crystal, space group, experiment, functional, result
cubic CaLaRu₄, "F4̄3m, #216", -, GGA-PBE, density 8.64 g/cm³; energy above competing phases 103 meV/atom; cohesive energy 5.49 eV/atom; states at Fermi level 1.58 per eV per atom
RbZnPO4, P21, -, r2SCAN meta-GGA, density 3.81 g/cm³; energy above competing phases -63 meV/atom; cohesive energy 4.74 eV/atom
orthorhombic PbLuCuSe₃, "Cmcm, #63", PbLuCuSe3 (orthorhombic): density 8.09 g/cm³ (calculated from X-ray cell), rev-vdW-DF2, density 8.10 g/cm³; energy above competing phases -13 meV/atom
Lu2MnFeO6, P21/c, -, r2SCAN+U, density 8.44 g/cm³; energy above competing phases 33 meV/atom
monoclinic AsO₂Cl₃, "Cc, #9", -, r2SCAN meta-GGA, density 2.30 g/cm³; energy above competing phases 141 meV/atom; cohesive energy 2.66 eV/atom
rhombohedral La₁₃Rh₄Sb₉Te₄, "R3, #146", -, GGA-PBEsol, density 6.95 g/cm³; states at Fermi level 0.21 per eV per atom
rhombohedral CoGeO₃, "R3̄, #148", -, r2SCAN+U, density 6.03 g/cm³; energy above competing phases 4 meV/atom
rhombohedral GaCrSe₂, "R3̄m, #166", -, r2SCAN meta-GGA, density 5.63 g/cm³; energy above competing phases 160 meV/atom; cohesive energy 3.41 eV/atom; states at Fermi level 0.31 per eV per atom
rhombohedral K₃PrS₃, "R3̄c, #167", -, r2SCAN meta-GGA, density 2.96 g/cm³
tetragonal Y₂Tc₃NiSi₄, "P4̄m2, #115", -, r2SCAN+rVV10, density 6.53 g/cm³; energy above competing phases 29 meV/atom; cohesive energy 6.02 eV/atom; states at Fermi level 0.61 per eV per atom
rhombohedral YbLu₂ScO₆, "R3, #146", -, r2SCAN meta-GGA, density 8.41 g/cm³; energy above competing phases 53 meV/atom; cohesive energy 6.88 eV/atom
Gd2Co17, R-3m, "density 8.87 g/cm³ (Th2Zn17 type, single crystal)", r2SCAN meta-GGA, density 9.10 g/cm³; energy above competing phases -25 meV/atom; cohesive energy 4.71 eV/atom; states at Fermi level 0.86 per eV per atom